We ran r2SCAN on a single Ta impurity atom in fluorosilicate glass (FSG) (SiOF) with 7% F (q = +1, average of the lowest-energy sites of the cells) (remark: this method missed its lab check; the glass is a bond-switching model) and found that its distance from Ta to its nearest atom is 1.85 Å.